compound & case & method & remark & result \\
\hline
clean (001) surface of C54-type TiSi2 & reaction Ru(EtCp)(dmpd) → C14H19Ru* + H* (by C-H scission; Ru(EtCp)(dmpd) = (2,4-dimethylpentadienyl)(ethylcyclopentadienyl)ruthenium), supercell area of 1.57 nm² & RPBE//r²SCAN+rVV10 & r2SCAN+rVV10 missed its lab check on barriers; a higher saddle may lie on the way; the adsorbed molecule has a nearly broken bond; the slab has a lower form & activation barrier (from the adsorbed state) 0.75 eV \\
Si(100)-(2×1):H with one H per dimer atom & reaction Si-H* + Mo(NtBu)2(NMe2)2 → Si-Mo(NtBu)2(NMe2)* + HNMe2 (Mo(NtBu)2(NMe2)2 = bis(tert-butylimido)bis(dimethylamido)molybdenum), supercell area of 2.36 nm² & rev-vdW-DF2//r²SCAN+rVV10 & r2SCAN+rVV10 missed its lab check on barriers; a higher saddle may lie on the way & activation barrier (from the adsorbed state) 0.50 eV; transition-state energy (relative to the separated reactants) -0.13 eV \\
amorphous Al2O3 surface bearing 7.2 OH groups per nm² & reaction [C6H5N]H* + MoO2(acac)2 → [C6H5N]MoO2(acac)* + Hacac (MoO2(acac)2 = bis(acetylacetonato)dioxomolybdenum) at a full inhibitor layer of aniline (bound by aniline + OH* → C6H6N* + H2O; 4.5 per nm²), supercell area of 1.11 nm² & optB88-vdW//r²SCAN+rVV10 & not checked against measurements; crowded by its periodic images; from a constrained structure, not a true saddle; one patch of a glass that a learned potential made; the slab has a lower form & activation barrier (from the adsorbed state) 4.77 eV \\
monoclinic ZrO2(-111) terminated by 4.5 bridging OH per nm² and carrying the product of the step O-H* + MoOCl4 → O-MoOCl3* + HCl & reaction MoOCl3* + H2 → MoHOCl2* + HCl, supercell area of 1.33 nm² & r²SCAN+rVV10 & not checked against measurements & activation barrier (from the adsorbed state) 1.32 eV; transition-state energy (relative to the separated reactants) 1.13 eV; reaction energy (from the separated reactants to the adsorbed products) 1.09 eV; reaction energy (from the separated reactants to the separated products) 1.22 eV; desorption energy of the gaseous product 0.13 eV \\